Calculated properties

| Compound | Space group | Case | Method | Result |
|---|---|---|---|---|
| CdIn2GeAs4 | I-42m | Sn on In's site | r2SCAN+rVV10 with HSE06 band edges | (+/0) CTL above the VBM 0.46 eV; donor ionization energy (+/0) 0.00 eV |
| GaFeLa3S7 | P63, hexagonal | (10-10) slab, half a layer of Fe termination above 2 S | r²SCAN | surface relaxation Δz of the outer Fe atoms (relative to the slab center, outward positive) -0.70 Å |